Computed values

Formula, Method, Remark, log10 of an upper bound on the high-pressure rate constant in s⁻¹ at 200 °C, log10 of an upper bound on the high-pressure rate constant in s⁻¹ at 300 °C, log10 of an upper bound on the high-pressure rate constant in s⁻¹ at 400 °C
gas-phase reaction MoCl5(NCO) → MoCl5 + NCO, a collision-limit estimate on ωB97M-V//PBE0-D3(BJ), "not checked against measurements; unsure, as CCSD(T) disagrees", 5.5, 7.9, 9.5